{"compound": "(001)-oriented CsPt3Ga4 surface", "space_group": "P4/mmm", "method": "r2SCAN+rVV10", "surface energy per unit area [J m-2]": 0.44}
{"compound": "(1-10)-oriented (NH4)3RbSn4Cl12 surface", "space_group": "P1", "method": "r²SCAN", "surface energy per unit area [J m-2]": 0.14}
{"compound": "(100)-oriented Tl4MoO5 surface", "space_group": "I-4", "method": "r²SCAN", "surface energy per unit area [J m-2]": 0.22}
{"compound": "(010)-oriented NdCuO3 surface", "space_group": "Pbcm", "method": "r²SCAN", "surface energy per unit area [J m-2]": 1.19}
{"compound": "(100)-oriented MgNi26Pd2In8Ga3N8 surface", "space_group": "Pm", "system": "spin-unpolarized", "method": "r²SCAN", "surface energy per unit area [J m-2]": 1.26}
{"compound": "(011)-oriented silver sesquioxide surface", "space_group": "Fdd2", "method": "r²SCAN", "remark": "may be polar", "surface energy per unit area [J m-2]": 0.90}
{"compound": "(1-11)-oriented Hf3Ti3C2N3 surface", "space_group": "P1", "method": "r²SCAN", "surface energy per unit area [J m-2]": 1.87}
{"compound": "(110)-oriented ordered Ga1.75Al0.25O3 surface", "space_group": "P-1", "method": "r²SCAN", "surface energy per unit area [J m-2]": 0.71}
{"compound": "ScNi4As2", "space_group": "P42/mnm", "system": "(111) surface, no spin", "method": "r²SCAN", "surface energy per unit area [J m-2]": 1.64}
{"compound": "MnNi2Pt3", "space_group": "Pmmm", "system": "(001) surface", "method": "r²SCAN", "surface energy per unit area [J m-2]": 2.09}
{"compound": "(103)-oriented ZrWMn surface", "space_group": "Imma", "method": "r²SCAN", "surface energy per unit area [J m-2]": 2.55}
{"compound": "ZrSn3O8", "space_group": "P2/m", "system": "(001) surface", "method": "r²SCAN", "surface energy per unit area [J m-2]": 1.42}